Computed values

FePt6Zn (P4/mmm) by r²SCAN → electric field gradient (EFG) V_zz at iron nuclei 1.06 ×10²¹ V/m², Fe-site field-gradient asymmetry parameter 0.00, electric field gradient (EFG) V_zz at zinc nuclei 0.43 ×10²¹ V/m², Zn-site field-gradient asymmetry parameter 0.00, abs(C_Q) for Zn 1.26 MHz, Zn NQR frequency ν_NQR (highest line) 0.379 MHz
Sr4HfO6 (R-3c) by r²SCAN → B/G 1.86, speed of longitudinal sound waves 5.25 km/s, shear sound velocity 2.94 km/s, average sound velocity 3.27 km/s, Debye temperature 389 K, minimum lattice thermal conductivity κ_min 0.99 W/m·K